{"compound": "orthorhombic CsRbAuP", "space_group": "Amm2", "system": "S replacing P (S_P) (6-fold site), 1 out of 8", "method": "GGA-PBEsol", "remark": "doubtful", "energy of substitution [eV]": -0.44}
{"compound": "SnSbAs2", "space_group": "R3m", "system": "Cd substituting for Sb, 1 in 7", "method": "MACE-MPA-0 (machine-learned potential)", "remark": "doubtful: it includes the strain energy of another functional's geometry", "energy of substitution [eV]": 0.34}
{"compound": "orthorhombic Sr₂MgIr₄Sb₃", "space_group": "C222", "system": "Pt replacing Ir (Pt_Ir) (site 1 of 3), 1 out of 12", "method": "vdW-DF3-opt1", "remark": "doubtful: it includes the strain energy of another functional's geometry", "energy of substitution [eV]": -0.35}
{"compound": "triclinic ordered In₀.₆₂₅Ga₀.₃₇₅Sb", "space_group": "P1", "system": "Sn replacing Ga (Sn_Ga) (site 3 of 3), 1 out of 6", "method": "SCAN+rVV10", "remark": "doubtful: it includes the strain energy of another functional's geometry", "energy of substitution [eV]": 0.61}
{"compound": "In3GaN4", "space_group": "P3m1", "system": "C substituting for N (site 2 of 4), 1 in 16", "method": "MACE-MPA-0+D3(BJ) (machine-learned potential)", "energy of substitution [eV]": 2.03}
{"compound": "orthorhombic Ba₂Ag₄SbAs₃", "space_group": "C222", "system": "Ge replacing As (Ge_As) (5-fold site), 1 out of 9", "method": "HSE06", "remark": "doubtful: it includes the strain energy of another functional's geometry", "energy of substitution [eV]": 1.18}
{"compound": "Ta₂Te₃", "system": "S replacing Te (S_Te) (site 1 of 3) in a sheet, 1 out of 18", "method": "GGA-PBEsol", "energy of substitution [eV]": -1.06}
{"compound": "hexagonal YNi₂Al₃", "space_group": "P6/mmm", "system": "Ga replacing Al (Ga_Al) (site 1 of 2), 1 out of 18", "method": "HSE06", "remark": "doubtful: it includes the strain energy of another functional's geometry", "energy of substitution [eV]": 0.11}